DFT results

Q: What does PBEsol give for Tl2LiInCl6 (space group P4/mmm)?
A: The C33 is 36.82 GPa, the C44 is 5.40 GPa and the directionally averaged hole effective mass (harmonic mean) is 1.065 mₑ.

Task: estimate the r²SCAN result for tetragonal SrCaSn2O6 (space group No. 123).
Answer: C33 330.5 GPa, C44 82.89 GPa, Poisson's ratio (Hill) 0.259, speed of sound (longitudinal, polycrystalline) 7.167 km s⁻¹, polycrystalline transverse sound velocity 4.087 km s⁻¹ and Debye characteristic temperature from elastic data 572.6 K

Task: estimate the revPBE+D3(BJ) result for AlN (in the unit cell of GaN).
Answer: C33 284.8 GPa, C44 104.9 GPa, Poisson's ratio (Hill) 0.129, speed of sound (longitudinal, polycrystalline) 9.667 km s⁻¹, polycrystalline transverse sound velocity 6.309 km s⁻¹ and Debye characteristic temperature from elastic data 910.4 K
In experiments on unstrained AlN (P63mc), the Poisson's ratio is 0.24 (ceramic, 298 K, hot-pressed) and the transverse speed of sound is 6.27 km/s (typical polycrystalline ceramic, density 3.23 g/cm3). In experiments on unstrained AlN (hexagonal, P63mc), the C44 is 118 GPa (single crystal, 298 K). In experiments on unstrained AlN (wurtzite, P63mc), the C33 is 395 GPa, the longitudinal speed of sound is 10127 m/s and the Debye temperature is 950 K (0 K, calorimetric).

Q: What does PBE give for tetragonal Pb2TeS (space group No. 123)?
A: The C33 is 111.3 GPa, the C44 is 15.17 GPa, the Poisson's ratio (Hill) is 0.254, the speed of sound (longitudinal, polycrystalline) is 3.220 km s⁻¹, the polycrystalline transverse sound velocity is 1.850 km s⁻¹ and the Debye characteristic temperature from elastic data is 193.4 K.

Q: What does PBEsol give for tetragonal GaAlSb2 (space group No. 115)?
A: The C33 is 81.83 GPa, the C44 is 38.11 GPa, the Poisson's ratio (Hill) is 0.264, the empirically predicted hardness HV is 4.556 GPa, the speed of sound (longitudinal, polycrystalline) is 4.381 km s⁻¹ and the polycrystalline transverse sound velocity is 2.482 km s⁻¹.
As measured, Al0.5Ga0.5Sb (alloy, F-43m) has a Knoop hardness of 335 kgf/mm², or 3.29 GPa (polycrystal).

Task: estimate the PBE result for rhombohedral InAlO3 (space group No. 155).
Answer: C33 285.1 GPa, C44 75.57 GPa, Poisson's ratio (Hill) 0.304, speed of sound (longitudinal, polycrystalline) 7.200 km s⁻¹, polycrystalline transverse sound velocity 3.823 km s⁻¹ and Debye characteristic temperature from elastic data 573.4 K

Task: estimate the LDA result for rhombohedral PbSnBr4 (space group No. 166).
Answer: C33 24.79 GPa, C44 9.49 GPa and Poisson's ratio (Hill) 0.314

Task: estimate the PBEsol result for trigonal Ag2InScO4 (space group No. 164).
Answer: C33 337.8 GPa and C44 12.10 GPa

Task: estimate the PBEsol result for tetragonal Ba2ZrSnO6 (space group No. 123).
Answer: C33 308.4 GPa, C44 88.92 GPa, Poisson's ratio (Hill) 0.245, speed of sound (longitudinal, polycrystalline) 6.531 km s⁻¹, polycrystalline transverse sound velocity 3.794 km s⁻¹ and Debye characteristic temperature from elastic data 515.9 K

Q: What does PBEsol give for tetragonal Ge5SiN8 (space group No. 82)?
A: The C33 is 287.4 GPa, the C44 is 156.9 GPa, the Poisson's ratio (Hill) is 0.277, the empirically predicted hardness HV is 16.07 GPa, the speed of sound (longitudinal, polycrystalline) is 7.976 km s⁻¹ and the polycrystalline transverse sound velocity is 4.429 km s⁻¹.

Q: What does LDA give for hexagonal CdTe?
A: The C33 is 76.11 GPa, the C44 is 11.33 GPa, the Poisson's ratio (Hill) is 0.369, the speed of sound (longitudinal, polycrystalline) is 3.288 km s⁻¹, the polycrystalline transverse sound velocity is 1.500 km s⁻¹ and the Debye characteristic temperature from elastic data is 156.6 K.
Measurements on CdTe (F-43m) find a Poisson's ratio of 0.4 and a Debye temperature of 160.8 K (from elastic constants, limit T to 0 K). Measurements on CdTe (zincblende, F-43m) find a longitudinal speed of sound of 3.4 km/s (300 K) and a transverse speed of sound of 1.7 km/s (300 K).

Task: estimate the PBE result for wurtzite SiGe (space group P63mc).
Answer: C33 177.1 GPa, C44 43.87 GPa, Poisson's ratio (Hill) 0.207, empirically predicted hardness HV 8.206 GPa, speed of sound (longitudinal, polycrystalline) 6.233 km s⁻¹ and polycrystalline transverse sound velocity 3.788 km s⁻¹

Task: estimate the PBE result for Eu2STe (space group P4/mmm).
Answer: C33 104.6 GPa, C44 19.56 GPa, maximum atom-resolved spin moment 6.809 Bohr magnetons, Poisson's ratio (Hill) 0.210, speed of sound (longitudinal, polycrystalline) 3.517 km s⁻¹ and polycrystalline transverse sound velocity 2.130 km s⁻¹

Task: estimate the vdW-DF-cx result for BN (space group P-6m2).
Answer: C33 47.78 GPa, C44 8.96 GPa and Poisson's ratio (Hill) 0.225
Measurements on BN (cubic, F-43m) find a Poisson's ratio of 0.15.

Task: estimate the PBE+D3(BJ) result for trigonal Al2S3 (space group No. 164).
Answer: C33 47.08 GPa, C44 9.14 GPa and Poisson's ratio (Hill) 0.264

Task: estimate the r²SCAN result for lonsdaleite Si.
Answer: C33 228.3 GPa, C44 53.99 GPa, Poisson's ratio (Hill) 0.215, empirically predicted hardness HV 10.33 GPa, speed of sound (longitudinal, polycrystalline) 9.011 km s⁻¹ and polycrystalline transverse sound velocity 5.431 km s⁻¹
When Si (Fd-3m) is measured, the longitudinal speed of sound is 8.4 km/s (298 K) and the transverse speed of sound is 5.34 km/s. When Si (cubic, Fd-3m) is measured, the Knoop hardness is 1150 kgf/mm² (298 K). When Si (diamond, Fd-3m) is measured, the Poisson's ratio is 0.22 (single crystal).